Calculated properties

| Crystal | Symmetry | System | Method | Result |
|---|---|---|---|---|
| ordered CdSe$_{0.5}$Te$_{0.5}$ | R3m, No. 160 | +3% biaxial strain in the (0001) plane | PBEsol | lattice parameter along the a axis 4.584 Å; c-axis lattice parameter 21.25 Å; crystallographic density D$_x$ 5.558 g/cm^3; mean nearest-neighbor separation 2.707 Å; min. Te–1NN distance 2.808 Å; longest Te–neighbour distance in the first coordination sphere 2.817 Å |
| Pr$_2$Ni$_3$Sn$_6$ | I4mm, No. 107 | - | PBE | lattice parameter along the a axis 4.455 Å; c-axis lattice parameter 25.61 Å |
| Ba$_2$ZrNbO$_6$ | P4/mmm, No. 123 | -3% uniaxial strain along [001] | PBE | lattice parameter along the a axis 4.201 Å; c-axis lattice parameter 8.108 Å; crystallographic density D$_x$ 6.437 g/cm^3; mean nearest-neighbor separation 2.222 Å; min. O–1NN distance 1.981 Å; longest O–neighbour distance in the first coordination sphere 2.101 Å |
| CoCu$_3$ | Cmmm, No. 65 | - | PBEsol | lattice parameter along the a axis 5.042 Å; b-axis lattice constant 7.184 Å; c-axis lattice parameter 2.445 Å; crystallographic density D$_x$ 9.358 g/cm^3; mean nearest-neighbor separation 2.445 Å; min. Cu–1NN distance 2.445 Å |